Calculated properties

With HSE06-D3(BJ)//r2SCAN+rVV10 with a CCSD(T) cluster correction, we obtain for the etch step (*Si)(*SiH)Si(OH)2 + HF(g) → (*SiH)SiF(OH)2 + *SiH (HF breaking the Si-Si back bond; once the site has reacted with 1 H2O) on Si(110) surface with each topmost Si atom bonded to one H atom (1.25 nm² cell) (remark: not checked against measurements) a pre-reaction adsorption energy (negative = favorable) of -0.47 eV and an energy change on forming the product from the separated reactants of -2.05 eV.
With rev-vdW-DF2//r2SCAN+rVV10, we obtain for the reaction O-W(NtBu)2(NMe2)* + H → O-W(NtBu)2* + HNMe2 (ligand's removal by a hydrogen atom; following O-H* + W(NtBu)2(NMe2)2 → O-W(NtBu)2(NMe2)* + HNMe2; the grafted W is bonded to one O of the surface) on α-cristobalite SiO2(101) with 4.9 single silanols per nm² (1.63 nm² cell) (remark: not checked against measurements; the surface has already gained unpaired spins) an adsorption energy prior to reaction (negative values indicate binding) of -0.93 eV.
With rev-vdW-DF2//r2SCAN+rVV10, we obtain for the reaction O-SiH(NMe2)2* + H2O → O-SiH(NMe2)(OH)* + HNMe2 (co-reactant's ligand exchange; following O-H* + SiH(NMe2)3 → O-SiH(NMe2)2* + HNMe2; the grafted Si is bonded to one O of the surface) on OH-functionalized amorphous InGaZnO$_{4}$ (6.9 groups/nm²) (1.16 nm² cell) (remark: not checked against measurements; one patch of a glass that a learned potential made) an adsorption energy prior to reaction (negative values indicate binding) of -0.73 eV, a ΔE from infinitely separated reactants to infinitely separated products of -0.42 eV, a net energy change from isolated reactants to isolated products at the most favorable site examined of -0.48 eV, a ΔE (separated reactants → adsorbed products, before desorption) of -1.43 eV and an E$_{des}$ of the gas-phase product of 1.01 eV.
Calculations on the etch step F2(g) → F (on a further Ge and a further Si) + F (on the site's neighbour Si), with the surface's Ge-Si parted (the first reaction of F2 near the Ge-Si dimer bond of (*Ge)(*Si)(*SiF)GeF) on fluorine-passivated Si$_{0.5}$Ge$_{0.5}$(100)-2×1 surface with a single F bonded to every dimer atom (at a site with one Ge that starts bonded to F at 1.75, Si at 2.40, Si at 2.47 and Ge at 2.44 Å, 1.22 nm² cell) with RPBE//r2SCAN+rVV10 (remark: not checked against measurements; one random arrangement of the alloy) yield a pre-reaction adsorption energy (negative = favorable) of 0.19 eV and an energy change on forming the product from the separated reactants of -5.76 eV.
With RPBE//r2SCAN+rVV10, we obtain for the etch step (*Ge)(*GeH)2Ge(CH3) + HCl(g) → (*Ge)(*GeH)GeCl(CH3) + *GeH2 (HCl breaking the Ge-Ge chain bond) on Ge(110) surface with each topmost Ge atom bonded to one H atom (1.36 nm² cell) (remark: not checked against measurements) a pre-reaction adsorption energy (negative = favorable) of 0.07 eV, an energy change on forming the product from the separated reactants of 1.65 eV and a ΔE$_{rxn}$ (separated reactants → product, best site found) of 1.61 eV.
Calculations on the reaction AsH2C(CH3)3(g) + Cl* → AsHC(CH3)3* + HCl(g) (exchange with a surface group; the molecule's H atom bonds to the surface group's Cl atom, and the rest of the molecule stays on the surface) at a surface In atom on otherwise clean InP(111)A-2×2 (a neighbouring P bears H, 1.80 nm² cell) with r2SCAN+rVV10 (remark: not checked against measurements) yield an adsorption energy prior to reaction, negative for binding of -0.93 eV, a reaction energy after desorption of the gaseous product, relative to the separated reactants of 0.69 eV, a reaction energy ΔE, separated reactants → adsorbed products (before desorption) of 0.41 eV and a desorption energy of the gas-phase product of 0.27 eV.
Calculations on the reaction Al(CH3)3(g) + H* → Al(CH3)2* + CH4(g) (exchange with a surface group; the two bonds swap partners) at a surface Si atom on H-covered 4H-SiC(11-20) (1.07 nm² cell) with RPBE//r2SCAN+rVV10 (remark: not checked against measurements) yield an adsorption energy prior to reaction (negative values indicate binding) of 0.19 eV, a ΔE from infinitely separated reactants to infinitely separated products of 0.25 eV, a ΔE (separated reactants → adsorbed products, before desorption) of 0.40 eV and an E$_{des}$ of the gas-phase product of -0.14 eV.
Calculations on the reaction O-H* + SnCl4 → O-SnCl3* + HCl (first ligand exchange) on hydroxylated wurtzite-phase ZnO(0001) surface, with 5.6 bridging OH per nm² (1.08 nm² cell) with RPBE//r2SCAN+rVV10 (remark: not checked against measurements; other bonds change too; the polar slab has an unscreened field) yield an adsorption energy prior to reaction (negative values indicate binding) of -1.34 eV, a ΔE from infinitely separated reactants to infinitely separated products of -0.19 eV, a ΔE (separated reactants → adsorbed products, before desorption) of -0.23 eV and an E$_{des}$ of the gas-phase product of 0.04 eV.